Computed values

| crystal | space group | case | method | Sb–As nearest-neighbour bond length for charge +2 [angstrom] | off-center displacement of Sb (charge state +2) [angstrom] | Sb–As nearest-neighbour bond length for charge 0 [angstrom] | off-center displacement of Sb (charge state 0) [angstrom] |
|---|---|---|---|---|---|---|---|
| AlAs8Ga7 | F-43m | Sb at the Ga position, atomically ordered alloy, substitution at the 4a Wyckoff site, 4 neighbouring As atoms, average site–As distance 2.46 Å | DFT-HSE06 | 2.59 | 0.02 | 2.67 | 0.47 |